orthorhombic Ca2Ge, (001) biaxial strain, ε = -0.5% | r2SCAN | energy relative to the unstrained cell: 0.403 meV/atom | mean in-plane stress, positive in tension: -0.353 GPa
hexagonal WSi2, (0001) biaxial strain, ε = -2.4% | PBE | energy relative to the unstrained cell: 22.18 meV/atom | mean in-plane stress, positive in tension: -11.15 GPa